the reaction Mo(acac)2* + O* → Mo(CH3C(O)CHC(CH2)O)(acac)* + OH* on Mo(321), acac: acetylacetonate by RPBE//rev-vdW-DF2 => activation energy relative to the separately adsorbed reactants 0.98 eV
surface step Al(C₂H₅)₂* + TaBr₅* → Al(C₂H₅)₂Br* + TaBr₄* on the aluminum-terminated (110) face of Al₃Ta by optB88-vdW//rev-vdW-DF2 (remark: the same calculation in rev-vdW-DF2 missed its lab check; a lower minimum lies just before the saddle; the top lies below the separated reactants or products) => activation energy relative to the separately adsorbed reactants -0.07 eV
surface step CCHO* + O* → CCO* + OH* on the (101̄5) face of ruthenium by rev-vdW-DF2 (remark: this method missed its lab check) => activation energy relative to the separately adsorbed reactants 2.19 eV
elementary step SiCl* + H* → HCl* + Si* on tetragonal WSi₂(112) with Si termination by rev-vdW-DF2 (remark: this method missed its lab check) => activation energy relative to the separately adsorbed reactants 1.53 eV
c-[CH(O)CH₂CH₂CHCHCH]* + O* → c-[CCHCH(O)CH₂CH₂CH]* + OH* on W(110) by RPBE//rev-vdW-DF2 => activation energy relative to the separately adsorbed reactants 1.52 eV
surface step Nb(CH₃O)* + H* → Nb* + CH₃OH* over Si-terminated NbSi₂(101̄2) by r2SCAN+rVV10//rev-vdW-DF2 (remark: the same calculation in rev-vdW-DF2 missed its lab check; a much lower path may exist) => activation energy relative to the separately adsorbed reactants 2.62 eV
reaction SiCH3* + H* → CH4* + Si* on Si-terminated ZrSi2(021) (axes c < a < b) by RPBE//rev-vdW-DF2 => activation energy relative to the separately adsorbed reactants 2.40 eV
elementary step acac* + N₂H₄* -> Hacac* + NH₂NH* on the Ni(111) surface, Hacac: acetylacetone (enol), acac: acetylacetonate by rev-vdW-DF2 (remark: this method missed its lab check) => activation energy relative to the separately adsorbed reactants 0.46 eV
the reaction CH3NC(CH3)NCH* + O* → CH3NC(CH3)NC* + OH* on Ir(111) by r2SCAN+rVV10//rev-vdW-DF2 (remark: the same calculation in rev-vdW-DF2 missed its lab check) => activation energy relative to the separately adsorbed reactants 1.67 eV
the reaction Ru(C2H5)Cl3* + H* → RuCl3* + C2H6* on Al-terminated RuAl(100) by rev-vdW-DF2 (remark: this method missed its lab check; a lower minimum lies just before the saddle) => activation energy relative to the separately adsorbed reactants 0.58 eV
bimolecular surface reaction of Al(CH₃)₂ and RhCl(CO)₂ adsorbates to Al(CH₃)₂Cl and Rh(CO)₂ adsorbates on the (111) face of rhodium by rev-vdW-DF2 (remark: this method missed its lab check) => activation energy relative to the separately adsorbed reactants 0.39 eV
the reaction Mo((CH3)3CN)2(N(CH3)2)N* + H* → Mo((CH3)3CN)2N* + HN(CH3)2* on Mo/N-terminated β-Mo2N(001) by RPBE//rev-vdW-DF2 (remark: the program warned about an electronic state) => activation energy relative to the separately adsorbed reactants 1.40 eV
reaction Al(C2H5)2* + TiCpCl3* → Al(C2H5)2Cl* + TiCpCl2* on Al-terminated Al3Ti(110) by optB88-vdW//rev-vdW-DF2 (remark: the same calculation in rev-vdW-DF2 missed its lab check; a lower minimum lies just before the saddle; the top lies below the separated reactants or products) => activation energy relative to the separately adsorbed reactants -0.07 eV
reaction Si₃H₈* + Cl* → SiH₃SiH₂SiH₂* + HCl* on the Ni/Si-terminated NiSi(111) surface by optB88-vdW//rev-vdW-DF2 (remark: the same calculation in rev-vdW-DF2 missed its lab check) => activation energy relative to the separately adsorbed reactants 1.38 eV
Al(CH₃)₃Cl + RhCl₂ → Al(CH₃)₂Cl + Rh(CH₃)Cl₂ reaction with all species adsorbed on Al/Rh-terminated RhAl(110) by RPBE//rev-vdW-DF2 (remark: a pose with a barely broken bond is lower; the saddle is only one stage's, and another may be higher; DFT didn't follow the whole path) => activation energy relative to the separately adsorbed reactants 0.38 eV
reaction Rh(Me-amd)(CO)2* + H* → Rh(CO)2* + HMe-amd* on Si-terminated MnP-type RhSi(011) (axes b < a < c), HMe-amd: N,N'-dimethylacetamidine, Me-amd: N,N'-dimethylacetamidinate by optB88-vdW//rev-vdW-DF2 (remark: the same calculation in rev-vdW-DF2 missed its lab check) => activation energy relative to the separately adsorbed reactants 0.62 eV
reaction NH* + O* → OH* + N* on Al-terminated θ-CuAl2(001) by optB88-vdW//rev-vdW-DF2 (remark: the same calculation in rev-vdW-DF2 missed its lab check) => activation energy relative to the separately adsorbed reactants 1.94 eV
the reaction CH2CHCH* + O* → CHCHCH* + OH* on Co(0001) by RPBE//rev-vdW-DF2 => activation energy relative to the separately adsorbed reactants 1.10 eV
AlH(CH₃)₂ + ScI₃ → AlH(CH₃)₂I + ScI₂ reaction with all species adsorbed on Al/Sc-terminated Al₃Sc(111) by r2SCAN+rVV10//rev-vdW-DF2 (remark: the same calculation in rev-vdW-DF2 missed its lab check; the saddle is only one stage's, and another may be higher; DFT didn't follow the whole path; the top lies below the separated reactants or products) => activation energy relative to the separately adsorbed reactants 0.81 eV
Al(CH₃)₂(ads) + TiF₄(ads) → Al(CH₃)₂F(ads) + TiF₃(ads) on Al-terminated γ-TiAl(110) by rev-vdW-DF2 (remark: this method missed its lab check) => activation energy relative to the separately adsorbed reactants 0.46 eV
reaction Cu(acac)* + H* → Cu* + Hacac* on Cu(111), Hacac: acetylacetone (enol), acac: acetylacetonate by r2SCAN+rVV10//rev-vdW-DF2 (remark: the same calculation in rev-vdW-DF2 missed its lab check; the saddle is only one stage's, and another may be higher; DFT didn't follow the whole path) => activation energy relative to the separately adsorbed reactants 1.24 eV
reaction MoO2Br2* + Si* → MoO2Br* + SiBr* on Si-terminated hexagonal MoSi2(10-11) by r2SCAN+rVV10//rev-vdW-DF2 (remark: the same calculation in rev-vdW-DF2 missed its lab check) => activation energy relative to the separately adsorbed reactants 1.07 eV